Calculated properties

scheelite-type BaMoO4, (001) plane strained biaxially by +1.5%
functional: DFT (r2SCAN)
calculated min. direct gap: 4.427 eV
measured: unstrained BaMoO4 (scheelite, I41/a): optical gap 4.3 eV (powder, solid-state synthesis at 900 C, crystallite size 154 nm, UV-Vis absorption)

USb2 in #62
functional: HSE12
net spin moment: 0.69 μB/atom

FeCoRuGe in R3m
functional: N12
remark: doubtful: it includes the strain energy of another functional's geometry
total energy with respect to the P3m1 configuration with 33% unlike-atom pairs: -8.252 meV atom⁻¹

Ca4Zn2As2BiSb in #8
functional: hybrid DFT (HSE06)
calculated energy band gap: 0.96 eV